Computed values

When Ca₂Au₂Ga₃Al (Cm) ([100] axis strained uniaxially by +2.4%) is calculated with MACE-MPA-0 (machine-learned potential), the volume is 20 Å³ per atom.

We ran r²SCAN+D3(BJ) on Sn₂Pt₃S₅Se₅ (P3m1) and found that its volume is 22 Å³ per atom.

We ran MACE-MPA-0 (machine-learned potential) on ZnH₁₂TeO₉ (R3) and found that its volume is 9 Å³ per atom.

When BeZrIrAl (F4̄3m) is calculated with PET-OMat-S (machine-learned potential), the volume is 15 Å³ per atom.

When AuCdGa2 (Cmcm) is calculated with hybrid DFT (HSE06), the volume is 19 Å³ per atom.

When Zr₄MoGe₃ (I4/mcm) is calculated with DFT (r2SCAN), the volume is 18 Å³ per atom.

We ran DFT (r2SCAN) on BaNiPb₂ (Cmcm) ([100] axis strained uniaxially by +1%) and found that its volume is 28 Å³ per atom.

We ran DFT (r2SCAN) on MoRuIrO6 (P3m1) (-1.2% biaxial strain in the (0001) plane) and found that its volume is 10 Å³ per atom.

When AlSi₄Mo₅ (P4/mmm) is calculated with DFT (r2SCAN), the volume is 14 Å³ per atom.

We ran DFT-PBEsol on InAl₂ (P3̄m1) ((0001)-plane biaxial strain: -1%) and found that its volume is 19 Å³ per atom.

When In₄N₂PAs (Pmm2) (under 1.5 GPa pressure) is calculated with DFT (r2SCAN), the volume is 20 Å³ per atom.

We ran DFT-PBEsol on IrCo₂Ni₂Al₅ (R3m) and found that its volume is 12 Å³ per atom.